First-principles data

At the rev-vdW-DF2 level, carbon-for-selenium substitution paired with a neighbouring selenium vacancy within the same selenium sublayer of free-standing 1L 2H-MoSe₂ (remark: not checked against measurements) shows a formation energy when neutral (from graphite and solid Se) of 5.78 eV. According to r2SCAN+rVV10, F_Te point defect in suspended monolayer GaTe (remark: a lower bound, as the guest's own compounds aren't counted; not checked against measurements) has a formation energy of the neutral defect under Ga-rich conditions, with μ_F referenced to F₂ gas of -2.10 eV and a formation energy of the neutral defect under Te-rich conditions, with μ_F referenced to F₂ gas of -1.38 eV.